First-principles data

At the HSE06 level, an O vacancy with added NH near the interface of Al2O3 on Al0.25Ga0.75N(0001) (0.8 Å into the amorphous Al2O3 from interface 1, the Ga face, (0001), of Al0.25Ga0.75N against Al2O3) (remark: one site in one model; a metastable level; this method missed its lab check) shows a thermodynamic charge transition level ε(+2/+1) referenced to the Al$_{0.25}$Ga$_{0.75}$N valence band maximum of 0.98 eV.
At the RPBE level, the Cu(111)/bcc Ta(110) CSL heterointerface containing Sb (1 solute per 0.78 nm², 14:10 surface unit cell match, twist angle 10.2°, Ta strain 3.1% and -2.7%) (remark: the same calculation in r2SCAN missed its lab check; an idealized interface, with no sites tried inside the Ta; the conductor would break within itself first) shows a Rice-Wang strengthening energy per solute atom (positive = strengthening, negative = embrittling), solute remaining on the Ta surface of -1.71 eV.
At the DD-PBE0 on HSE06 geometries level, the nitrogen-vacancy pair ($\mathrm{N_{P}}$–$\mathrm{V_{In}}$) in indium(III) phosphide (charge -2, spin 1/2, about Cs symmetry, nucleus: N with 3 In at 2.11 to 2.12 Å, part of the defect, 4.65 Å from the atom with the most spin) shows a ¹⁴N isotropic hyperfine coupling constant of 0.29 MHz, an axial part b of the ¹⁴N hyperfine interaction (A∥ = a$_{iso}$ + 2b) of 0.41 MHz, a ¹⁴N NQCC of -3.54 MHz and a N↑ − N↓ in the atom's Voronoi cell of 0.008 electrons.
At the PBE0-D3(BJ) on r2SCAN+rVV10 geometries level, the reaction Ti-O + HCl → Ti-Cl + H-O of one molecule with one Ti-O bond in amorphous SrTiO3 (at one 1.8 Å bond picked as typical, with the attacked Ti bonded to 4 O, and the leaving O to 1 Ti and 3 Sr at angles of 109°, 114° and 124° to the bond) (remark: a learned potential made the glass; the molecule falls apart with no barrier; the attacked bond doesn't fully break) shows a calculated cell bandgap at the Γ point after the reaction of 5.49 eV.